Crystal  Space group  Theory  Hill shear modulus [GPa]  VRH-averaged elastic modulus E [GPa]  Hill-averaged Poisson ratio  Longitudinal wave speed c_L in a polycrystal [km s⁻¹]  Polycrystalline shear wave velocity [km s⁻¹]  Debye temperature Θ_D from the average sound velocity [K]
La8Cu2Ag  C2/m  PET-MAD-S 1.6 (machine-learned potential)  4.67  13.31  0.426  2.307  0.828  90.26